a-C:H (36 at.% H, mass density 2.627 g cm⁻³) by r²SCAN+rVV10 (remark: a learned potential made the glass; the glass is under strong stress) → harmonic c_V at 100 K 0.0823 J g⁻¹ K⁻¹, harmonic c_V at 150 K 0.209 J g⁻¹ K⁻¹, harmonic c_V at 200 K 0.370 J g⁻¹ K⁻¹, harmonic c_V at 250 K 0.553 J g⁻¹ K⁻¹, harmonic c_V at 300 K 0.748 J g⁻¹ K⁻¹, harmonic c_V at 400 K 1.13 J g⁻¹ K⁻¹
a-SnGeGaOx (Sn:Ge:Ga = 71:15:14) by r²SCAN+rVV10 (remark: a learned potential made the glass) → harmonic c_V at 100 K 0.165 J g⁻¹ K⁻¹, harmonic c_V at 150 K 0.248 J g⁻¹ K⁻¹, harmonic c_V at 200 K 0.313 J g⁻¹ K⁻¹, harmonic c_V at 250 K 0.362 J g⁻¹ K⁻¹, harmonic c_V at 300 K 0.399 J g⁻¹ K⁻¹, harmonic c_V at 400 K 0.448 J g⁻¹ K⁻¹